C10H6Cl2N2S2 in P-1, at 1 GPa; r²SCAN+rVV10; effective mass of electrons 0.84 mₑ
C18H16Cl2N4Pd in P-1, at 1 GPa; DFT (LDA) (remark: doubtful); effective mass of electrons 8.91 mₑ
Cu2ZnSiS2Se2 in Fmm2, at 8 GPa; HLE16; effective mass of electrons 0.29 mₑ
C12H12N2Te2 in P-1; r²SCAN+D3(BJ); effective mass of electrons 1.25 mₑ
zinc selenide in P63mc, in the ZnS lattice; DFT-r2SCAN; effective mass of electrons 0.15 mₑ [experimental value: unstrained ZnSe (zincblende, F-43m): electron mass 0.14 m_e (300 K)]
CsBrF2 in P63/mmc; DFT-r2SCAN; effective mass of electrons 1.27 mₑ
Sn2GeSi5 in P1; MS1; effective mass of electrons 0.19 mₑ
NaScSn2O6 in R3; vdW-DF-C09; effective mass of electrons 0.40 mₑ
RuBi4Br2 in I4/m, biaxially strained by +3% in the (110) plane, cell otherwise fixed; vdW-DF-cx; effective mass of electrons 0.77 mₑ
C40H42 in P-1, at 1 GPa; mBEEF; effective mass of electrons 2.87 mₑ
MgSiAsP in P1, P1 ordered phase, 58% dissimilar pairs; DFT (LDA); effective mass of electrons 0.34 mₑ
Rb2BaCd2S4 in C2/m, in the Cs2BaCd2S4 lattice; DFT-HSE06; effective mass of electrons 0.30 mₑ